Simulation summary

Q: What does r²SCAN give for YPdBC (No. 129)?
A: The electric field gradient V$_{zz}$ at B is -2.09 ×10²¹ V/m², the EFG asymmetry parameter η at the B site is 0.00, the B quadrupolar coupling constant C$_Q$ (absolute value) is 2.05 MHz, the highest nuclear quadrupole resonance frequency of boron is 1.03 MHz, the electric field gradient V$_{zz}$ at C is -2.55 ×10²¹ V/m² and the EFG asymmetry parameter η at the C site is 0.00.

Task: estimate the r²SCAN result for Au$_9$Ga$_2$Bi (No. 191).
Answer: ħω_p 5.30 eV, r.m.s. Fermi speed 8.86 ×10⁵ m/s, figure of merit ρ$_{0λ}$ 16.2 ×10⁻¹⁶ Ω m², minimum unscreened plasma frequency 5.23 eV, ħω_p (max) 5.34 eV and electrical resistivity times electron mean free path (ρ·λ) for transport along the best axis 15.9 ×10⁻¹⁶ Ω m²